tungsten digermanide (space group I4/mmm) / GGA-PBE / N(E) within ~0.2 eV of EF 0.297 states/eV per atom / mean carrier speed at the Fermi energy 4.594 10⁵ m/s
W-Mo compound WMo4 (space group Fmmm), (010) surface, slab thickness = 4.4 Å / GGA-PBEsol / surface energy σ 3.07 J m-2
In2SeS (space group Cm), two-dimensional (2D) nanosheet, 1 layer thick / r2SCAN+rVV10 / calculated smallest valence-to-conduction band gap at the same k-point 2.258 eV
barium lanthanum niobium oxide (Ba2LaNbO6) (space group C2/m), (010) surface, slab thickness = 9.1 Å / WC / E_vac − E_VBM 4.83 eV
CoNi3GeSi3 (space group Pm) / PET-OMat-S (machine-learned potential) / bulk modulus B 164 GPa
GeSiN2O (space group Cm), neutral antisite Si on the Ge sublattice, 30 atoms per supercell, pure elements as reference / GGA-PBEsol / formation energy E_f -2.64 eV
WMoC2 (space group Pmm2) / r²SCAN / N(E) within ~0.4 eV of EF 0.174 states/eV per atom
cesium hexachlorogermanate, slab model of the (111) surface, ≈11 Å thick, Cs → Li substitution at the outermost Cs sites / DFT-LDA / nearest-neighbor distance averaged over all atoms 2.426 Å / out-of-plane distance between the outermost atoms 8.364 Å / dNN between a substituted site and the rest of the film 2.386 Å